Ni2LaMgP2 in No. 164, Li on the Mg site (LiMg), substituted fraction x = 1/4; r²SCAN; substitutional energy -0.19 eV
RuNb3 in No. 225, Hf on the Nb site (HfNb) (next to 8 Nb), substituted fraction x = 1/24; mBEEF (remark: doubtful: it includes the strain energy of another functional's geometry); substitutional energy 0.54 eV
Ga2AgSe4 in No. 82, Al on the Ga site (AlGa) (site 1 of 2), substituted fraction x = 1/10; r²SCAN (remark: doubtful: it relaxed to a cell whose proportions differ from the given one's by over 8%); substitutional energy -0.73 eV
Au3PdLa2Ge4 in No. 21, Cu on the Au site (CuAu) (4-fold site), substituted fraction x = 1/9; r²SCAN (remark: doubtful: it includes the strain energy of another functional's geometry); substitutional energy 0.24 eV
B4P2AsSb in No. 8, Sn on the As site (SnAs), substituted fraction x = 1/4; revTPSS (remark: doubtful: it includes the strain energy of another functional's geometry); substitutional energy 1.67 eV
ordered Si0.5Sn0.5 in No. 1, Sb on the Sn site (SbSn) (next to 2 Si and 2 Sn), substituted fraction x = 1/16; GGA-PBEsol; substitutional energy 0.37 eV
AlFeMnMo in No. 99, vanadium on the Mn site, substituted fraction x = 1/8; r²SCAN; substitutional energy 0.14 eV
ordered BaGa1.5Al0.5 in No. 69, Zr on the Ba site (ZrBa) (next to 4 Al and 8 Ga), substituted fraction x = 1/8; r²SCAN; substitutional energy 1.69 eV